crystal; system; theory; surface energy [J/m2]
rutile VO₂(001) slab; 7.0 Å film; SevenNet-l3i5 (machine-learned potential); 1.30